Simulation summary

Pt2Fe5Pd (space group Imm2), on the lattice of Mn2Fe5Pd / HISS / near-Fermi-level density of states (DOS, window half-width ≈ 0.2 eV): 0.357 states/eV per atom / near-EF spin polarization: -39.04 % / maximum site-projected spin moment: 3.169 μB
AgInSTe (space group R3m) / r²SCAN / near-Fermi-level density of states (DOS, window half-width ≈ 0.2 eV): 0.285 states/eV per atom / arithmetic mean of the Voigt and Reuss shear moduli: 8.65 GPa / VRH-averaged elastic modulus E: 24.50 GPa / C11: 60.80 GPa / C12: 46.17 GPa / C13: 37.88 GPa
MnFeCoNi5 (space group Amm2) / r2SCAN+rVV10 / near-Fermi-level density of states (DOS, window half-width ≈ 0.2 eV): 0.522 states/eV per atom / near-EF spin polarization: -46.67 % / maximum site-projected spin moment: 3.545 μB
TaPt6Sn (space group P4/mmm) / SCAN+rVV10 / near-Fermi-level density of states (DOS, window half-width ≈ 0.2 eV): 0.478 states/eV per atom